Formula  Case  Method  Remark  Work function of the uncoated surface [eV]
bare Al(111)  ordered monolayer of the carboxylic acid C12H24O2 (R-COOH → RCOO* + ½ H2, R = undecyl), 4.15 molecules per nm², 2 per cell  BEEF-vdW on rev-vdW-DF2 geometries  not checked against measurements  4.27